GdH3 (P63/mmc) | r²SCAN | elastic constant (C11): 195 GPa | elastic constant (C12): 59.1 GPa | elastic constant (C13): 19.9 GPa | elastic constant (C33): 173 GPa | elastic constant (C44): 37.1 GPa
Ga2Ge2O7 (#12) | r²SCAN | elastic constant (C46): -18.2 GPa
BaPtV2O8 (#12) | r²SCAN | elastic constant (C46): -9.8 GPa
C12H10Ho2O16 (#2) | r2SCAN+rVV10 | elastic constant (C44): 46.2 GPa | elastic constant (C55): 21.1 GPa | elastic constant (C66): 36.7 GPa | elastic constant (C14): 11.1 GPa | elastic constant (C15): -12.3 GPa | elastic constant (C16): 7.4 GPa
Ba4ZrRu3O12 (R-3m) | r²SCAN | elastic constant (C11): 220 GPa | elastic constant (C12): 78.7 GPa | elastic constant (C13): 83.1 GPa | elastic constant (C33): 259 GPa | elastic constant (C44): 21.7 GPa | elastic constant (C14): 2.8 GPa
Y2ZrCo2 (Immm) | r²SCAN | elastic constant (C11): 117 GPa | elastic constant (C12): 81.5 GPa | elastic constant (C13): 58.7 GPa | elastic constant (C22): 142 GPa | elastic constant (C23): 23.5 GPa | elastic constant (C33): 110 GPa
GdBiO3 (#148) | r²SCAN | elastic constant (C15): -5.8 GPa
Pd6PtAg2 (C2/m) | r²SCAN | elastic constant (C11): 232 GPa | elastic constant (C12): 143 GPa | elastic constant (C13): 120 GPa | elastic constant (C22): 205 GPa | elastic constant (C23): 150 GPa | elastic constant (C33): 232 GPa
Ti3CSb (#63) | r²SCAN | elastic constant (C44): 86.7 GPa | elastic constant (C55): 101 GPa | elastic constant (C66): 105 GPa
Ca3V2Si3O12 (#2) | r2SCAN+U | elastic constant (C45): -7.9 GPa | elastic constant (C46): 1.9 GPa | elastic constant (C56): -2.2 GPa
Zn4O(AsO4)2 (#14) | r²SCAN | elastic constant (C11): 190 GPa | elastic constant (C12): 77.0 GPa | elastic constant (C13): 94.2 GPa | elastic constant (C22): 126 GPa | elastic constant (C23): 77.0 GPa | elastic constant (C33): 179 GPa
Pt5Ag2Zn (#139) | r²SCAN | elastic constant (C11): 246 GPa | elastic constant (C12): 177 GPa | elastic constant (C13): 169 GPa | elastic constant (C33): 240 GPa | elastic constant (C44): 76.1 GPa | elastic constant (C66): 73.3 GPa
LaPS (#62) | r²SCAN | elastic constant (C11): 145 GPa | elastic constant (C12): 27.7 GPa | elastic constant (C13): 44.6 GPa | elastic constant (C22): 173 GPa | elastic constant (C23): 36.2 GPa | elastic constant (C33): 128 GPa
Mn2O3 (R-3) | r2SCAN+U | elastic constant (C11): 313 GPa | elastic constant (C12): 134 GPa | elastic constant (C13): 113 GPa | elastic constant (C33): 254 GPa | elastic constant (C44): 55.0 GPa | elastic constant (C14): 9.2 GPa
SrIrCu (Imma) | r²SCAN | elastic constant (C11): 212 GPa | elastic constant (C12): 78.4 GPa | elastic constant (C13): 83.5 GPa | elastic constant (C22): 123 GPa | elastic constant (C23): 81.1 GPa | elastic constant (C33): 140 GPa
V3MoS6 (#182) | r²SCAN | elastic constant (C11): 186 GPa | elastic constant (C12): 33.0 GPa | elastic constant (C13): 46.5 GPa | elastic constant (C33): 205 GPa | elastic constant (C44): 87.0 GPa
KGdP4O12 (#15) | r²SCAN | elastic constant (C11): 89.7 GPa | elastic constant (C12): 1.7 GPa | elastic constant (C13): 14.1 GPa | elastic constant (C22): 61.2 GPa | elastic constant (C23): 24.5 GPa | elastic constant (C33): 99.5 GPa
τ1-Fe3Al3Si2 | r²SCAN | elastic constant (C24): 30.0 GPa | elastic constant (C25): -29.4 GPa | elastic constant (C26): 6.4 GPa | elastic constant (C34): -6.1 GPa | elastic constant (C35): -4.9 GPa | elastic constant (C36): 2.3 GPa
Y2NiAl8 (#123) | r²SCAN | elastic constant (C11): 198 GPa | elastic constant (C12): 33.2 GPa | elastic constant (C13): 39.2 GPa | elastic constant (C33): 199 GPa | elastic constant (C44): 65.3 GPa | elastic constant (C66): 72.0 GPa
C4H10O (#1) | r2SCAN+rVV10 | elastic constant (C11): 29.0 GPa | elastic constant (C12): 6.0 GPa | elastic constant (C13): 5.7 GPa | elastic constant (C22): 17.1 GPa | elastic constant (C23): 12.1 GPa | elastic constant (C33): 16.8 GPa
C10H12CdN4O4 (#2) | r2SCAN+rVV10 | elastic constant (C45): 3.5 GPa | elastic constant (C46): 0.1 GPa | elastic constant (C56): -1.1 GPa
CeMn(AsO4)2 (#119) | r2SCAN+U | elastic constant (C11): 202 GPa | elastic constant (C12): 55.5 GPa | elastic constant (C13): 97.4 GPa | elastic constant (C33): 284 GPa | elastic constant (C44): 47.6 GPa | elastic constant (C66): 19.1 GPa
Zr5Sn2C3 (R-3m) | r²SCAN | elastic constant (C11): 286 GPa | elastic constant (C12): 81.6 GPa | elastic constant (C13): 83.2 GPa | elastic constant (C33): 277 GPa | elastic constant (C44): 102 GPa | elastic constant (C14): -1.2 GPa
Y3Ga4Ge2 (#12) | r²SCAN | elastic constant (C44): 48.3 GPa | elastic constant (C55): 43.5 GPa | elastic constant (C66): 79.8 GPa | elastic constant (C15): -17.8 GPa | elastic constant (C25): -6.5 GPa | elastic constant (C35): -28.3 GPa